Simulation summary

## AgAlSiTeSe3 (P1, no. 1)
DFT (PBEsol) results
computed band gap: 1.75 eV

## Sr4SnP (101) (P4/mmm, no. 123), 4.4 Å thick layer
HSE12 results
computed band gap: 0.00 eV

## Zr2SiAsTe2 (P-4m2, no. 115)
BEEF-vdW results
computed band gap: 0.00 eV

## RbSr2BiO5 (100) (Immm, no. 71), 8.5 Å thick layer
DFT (PBEsol) results
computed band gap: 1.11 eV